Compound & Case & Functional & Remark & Initial-state O 1s core-level binding energy shift relative to the O average in the defect-free film [eV] & ΔE$_B$(O 1s, initial state) with respect to the same site in the defect-free cell [eV] \\
\hline
InGaZnO$_4$ in the amorphous state & O atom (of a hydroxyl; neighbours Zn at 1.96 Å (which has 4 O), Ga at 2.01 Å (4 O); H at 0.980 Å; 0.98 Å from the defect) at interstitial H (charge -1; as a hydroxyl; nearest metals Ga at 2.6 Å, Zn at 2.6 Å, Zn at 2.7 Å, In at 3.0 Å and Ga at 3.2 Å) & r2SCAN meta-GGA & not checked against measurements; a learned potential made the glass; it may ionize in a larger cell; metals trap two of the electrons, and in HSE06 such forms are almost never as stable as charge +1; includes a lasting rearrangement of the glass; without the cell's charged background, about 0.2 eV higher per unit of positive charge; with the core hole its sign may differ & -0.13 & -0.15 \\
In-Ga-Zn oxide (amorphous, 1:3:2 metal atomic ratio) & O atom (bonded to 2 Ga and 1 Zn; 2.93 Å from the defect) at an O vacancy holding one H (charge -1; as H on metal; the missing O was bonded to 1 In and 2 Ga; nearest metals Ga at 1.8 Å, Ga at 2.0 Å, Ga at 2.8 Å, In at 3.0 Å and Zn at 3.3 Å) & r2SCAN meta-GGA & not checked against measurements; a learned potential made the glass; metals trap two of the electrons, and in HSE06 such forms are almost never as stable as charge +1; includes a lasting rearrangement of the glass; without the cell's charged background, about 0.2 eV higher per unit of positive charge; with the core hole its sign may differ & 0.23 & -0.13 \\